Computed values

A nearest-neighbor Ge_In–N_O pair in bixbyite indium oxide [Ia3̄, cubic] (charge +1, spin 1/2, on the In site with 6 O at a mean 2.18 Å, about C1 symmetry, nucleus: In with 5 O at 2.13 to 2.32 Å and 1 N at 2.25 Å, 2.25 Å from the atom with the most spin) was studied in r2SCAN on HSE06 geometries (remark: this charge is never the stable one), where its ¹¹⁵In nuclear quadrupole coupling constant equals 97.4 MHz and its site spin magnetisation (Voronoi-cell integration) equals -0.006 electrons. Within r2SCAN on HSE06 geometries, a nearest-neighbor N_O–V_In pair in IGZO [P2/m, monoclinic] (Ga and Zn ordered in rows, charge 0, spin 1, on the In site with 6 O at a mean 2.19 Å and the O site with 1 Ga and 3 In at a mean 2.15 Å, about C1 symmetry, nucleus: In with 5 O at 2.10 to 2.24 Å and 1 N at 2.36 Å, 2.36 Å from the atom with the most spin) is found to have a ¹¹⁵In nuclear quadrupole coupling constant of 173 MHz and a site spin magnetisation (Voronoi-cell integration) of 0.040 electrons.